{"formula": "SiH3CH3* → SiH2CH3* + H* on O-precovered, Si-terminated tetragonal MoSi2(112) (12.1 O/nm²)", "case": "1.24 nm² of surface per periodic cell", "xc": "RPBE//rev-vdW-DF2", "remark": "the layer has a lower arrangement that the search missed; the surface itself rearranges; may include a further rebuilding of the surface; it binds differently on the clean surface", "transition-state destabilisation relative to the clean surface, both energies referenced to the gas (positive = less stable) [eV]": 0.80}
{"formula": "surface reaction N2H4(ad) → NH2NH(ad) + H(ad) on ethylbenzene-modified Mo(321) (1.2 molecules nm⁻²)", "case": "1.67 nm² cell, PhEt: ethylbenzene", "xc": "r²SCAN+rVV10//rev-vdW-DF2", "remark": "the same calculation in rev-vdW-DF2 missed its lab check on clean surfaces' barriers; the clean surface's cell may differ in width", "transition-state destabilisation relative to the clean surface, both energies referenced to the gas (positive = less stable) [eV]": 0.11}
{"formula": "reaction Rh(C2H4)2(acac)* → Rh(CH3C(O)CHC(CH2)O)(C2H4)2* + H* on Rh(111) precovered with 6.4 CH3 per nm²", "case": "1.57 nm² cell, acac: acetylacetonate", "xc": "r²SCAN+rVV10//rev-vdW-DF2", "remark": "the same calculation in rev-vdW-DF2 missed its lab check on clean surfaces' barriers; the barrier may be too high, as the path starts above the reactants' lowest state; the slab's lower magnetic state isn't used; it binds differently on the clean surface", "transition-state destabilisation relative to the clean surface, both energies referenced to the gas (positive = less stable) [eV]": 2.40}
{"formula": "reaction AlH3(N(CH3)3)* → AlH2(N(CH3)3)* + H* on Al/Ni-terminated NiAl(110) precovered with 1.2 iPr-dad per nm²", "case": "1.64 nm² cell, iPr-dad: 1,4-diisopropyl-1,4-diazabutadiene", "xc": "r²SCAN+rVV10//rev-vdW-DF2", "remark": "the same calculation in rev-vdW-DF2 missed its lab check on clean surfaces' barriers; the clean surface's cell may differ in width", "transition-state destabilisation relative to the clean surface, both energies referenced to the gas (positive = less stable) [eV]": 0.07}